Li2LaScCd2Sb4 (P-3m1) (temperature: 300, bands: hse06, doping: 20) was studied in Boltzmann transport at a constant relaxation time (r2SCAN's bands fitted to HSE06's, with spin-orbit coupling), where its constant-relaxation-time thermoelectric power for 10²⁰ electrons/cm³ at 300 K equals -151 μV K⁻¹, its conductivity effective mass at an electron concentration of 10²⁰ cm⁻³ and 300 K equals 0.50 m0, its N_v*K* for electrons (n = 10²⁰ cm⁻³, T = 300 K) equals 4.3, its power factor S²σ at optimal electron doping at 300 K for a relaxation time of 10 fs equals 13.3 μW/(cm K²), its n-type PF_max (best axis, 300 K, τ = 10 fs) equals 19.6 μW/(cm K²) and its peak σS² along the most favorable axis relative to σS² along the least favorable axis at equal n-type doping (300 K) equals 13.4.
Within Boltzmann transport at a constant relaxation time (r2SCAN's bands fitted to HSE06's, with spin-orbit coupling), Ba4Bi2O (I4/mmm) (temperature: 300, bands: hse06, doping: 20) is found to have a constant-relaxation-time thermoelectric power for 10²⁰ electrons/cm³ at 300 K of -43 μV K⁻¹, a conductivity effective mass at an electron concentration of 10²⁰ cm⁻³ and 300 K of 0.33 m0, a N_v*K* for electrons (n = 10²⁰ cm⁻³, T = 300 K) of 0.9, a power factor S²σ at optimal electron doping at 300 K for a relaxation time of 10 fs of 2.2 μW/(cm K²), an n-type PF_max (best axis, 300 K, τ = 10 fs) of 2.9 μW/(cm K²) and a peak σS² along the most favorable axis relative to σS² along the least favorable axis at equal n-type doping (300 K) of 4.1.
Within Boltzmann transport at a constant relaxation time (r2SCAN's bands fitted to HSE06's, with spin-orbit coupling), AgBiTeSe (R3m) (temperature: 300, bands: hse06, doping: 20) is found to have a constant-relaxation-time thermoelectric power for 10²⁰ electrons/cm³ at 300 K of -138 μV K⁻¹, a conductivity effective mass at an electron concentration of 10²⁰ cm⁻³ and 300 K of 0.29 m0, a N_v*K* for electrons (n = 10²⁰ cm⁻³, T = 300 K) of 8.0, a power factor S²σ at optimal electron doping at 300 K for a relaxation time of 10 fs of 22.4 μW/(cm K²), an n-type PF_max (best axis, 300 K, τ = 10 fs) of 24.4 μW/(cm K²) and a peak σS² along the most favorable axis relative to σS² along the least favorable axis at equal n-type doping (300 K) of 1.1.